Computed values

aminated m-HfO2(001) with 3.8 bridging NH2/nm² and 3.8 bridging OH/nm², reaction BuSH → SBu* + H* (by S-H scission; BuSH = butanethiol), 1.06 nm² cell, gas at 10 Pa by transition-state theory on r²SCAN+rVV10 (remark: this method missed its lab check on sticking probabilities; the slab has a lower form; with estimated vibrations) -> lg(A/s⁻¹) for the forward reaction of the adsorbed reactant, T = 250 °C 12.5, log10 k_fwd (k_fwd in s⁻¹, adsorbed reactant) at 250 °C 10.6
alpha-Si3N4, interstitial zinc (Zn(i)), with the pure elements as reservoirs by HSE06 (remark: a lower state may be missing; the guest may have taken a host atom's site; not checked against measurements) -> defect formation energy of the -3 charge state for EF at the valence band edge 20.15 eV, defect formation energy of the -4 charge state for EF at the valence band edge 25.80 eV
ring species cyclo[CCH2CHCHCHCHCHCH] adsorbed on Si-terminated PtSi(011), axes ordered b < a < c by rev-vdW-DF2 -> minimum adsorbate–surface C–Si distance 1.87 Å, longest carbon-carbon bond length in the adsorbate 1.55 Å
AlPt [P213], free-standing (110) slab, 0.34 nm thick,, 6 atomic layers, both faces Al-terminated and cut 0.65 Å above the next Al/Pt layer, 300 K, current along [1-10] by PBEsol on rescaled r²SCAN geometries (remark: not checked against measurements) -> ballistic conductance per unit width for a Fermi level shift of -0.2 eV 2.16 G₀/nm, ballistic conductance per unit width for a Fermi level shift of -0.1 eV 2.22 G₀/nm, ballistic conductance per unit width for a Fermi level shift of +0.1 eV 2.78 G₀/nm, ballistic conductance per unit width for a Fermi level shift of +0.2 eV 2.91 G₀/nm
the gas-phase ion-pair formation e⁻ + Si(O)MeCl → SiMeCl⁺ + O⁻ + e⁻ by PBE0-D3(BJ)//ωB97X-D3(BJ) (remark: not checked against measurements) -> thermochemical threshold at 0 K 13.05 eV
wurtzite BeO [P63mc], vacancy on O's site, neutral by r2SCAN (remark: a lower structure may have been missed; this charge state may not be the stable one) -> distance from the vacancy site to its 4 nearest Be neighbors 1.60 Å
gas-phase reaction P(NMe2)3 + H2O → P(NMe2)2(OH) + HNMe2 by r²SCAN-D4//PBE0-D3(BJ) (remark: not checked against measurements) -> reaction enthalpy ΔHr at T = 298 K -20.5 kJ mol⁻¹
Nb(NtBu)(NEt2)3 adsorbed on bare Cu(111), coverage 0.67 per nm², intact by r²SCAN+rVV10 (remark: this method missed its lab check) -> adsorbate binding energy Eb (more negative = stronger binding) -1.61 eV
gas-phase reaction SiH3Et → SiH2Et + H by a collision-limit estimate on PBE0-D3(BJ) (remark: not checked against measurements) -> log10 of an upper bound on the high-pressure rate constant in s⁻¹ at 200 °C -23.7, log10 of an upper bound on the high-pressure rate constant in s⁻¹ at 300 °C -16.6, log10 of an upper bound on the high-pressure rate constant in s⁻¹ at 400 °C -11.6
amorphous Al2O3 with 7.2 OH per nm², Cl atom (bonded to Si; Cl-Si 2.03 Å; one of 4 alike) of intact adsorbed Si2Cl6, coverage 0.90 per nm² by PBEsol ΔSCF on r²SCAN+rVV10 geometries (remark: its lab check passed, but had no case like this; one small patch, and a learned potential made the glass; the surface is metastable, as it has a lower form; a bond of the surface opens) -> Cl 2p3/2 XPS peak position on a binding-energy scale zeroed at the adsorbate-free surface's vacuum level and calibrated with one measured line 204.73 eV
heterogeneous reaction IrH(PF3)4(gas) + 2 O2(gas) → Ir(solid) + 4 POF3(gas) + 1/2 H2(gas) by ωB97M-V with measured sublimation enthalpies (remark: this method missed its lab check) -> ΔH_298K for the reaction -9.17 eV
amorphous In-Ga-Zn oxide (In:Ga:Zn = 10:1:1), In atom (bonded to 5 O; 2.79 Å from the defect) at an O vacancy holding one H (charge +1; as H on metal; the missing O was bonded to 3 In; nearest metals In at 1.9 Å, In at 2.2 Å, In at 2.8 Å, In at 3.3 Å and In at 3.6 Å) by r2SCAN (remark: not checked against measurements; a learned potential made the glass; without the cell's charged background, about 0.2 eV higher per unit of positive charge; with the core hole its sign may differ) -> In 1s BE shift (initial state only) vs. mean In BE of the defect-free film 0.54 eV, In 1s binding energy shift in the initial-state approximation, relative to the same atom without the defect 0.43 eV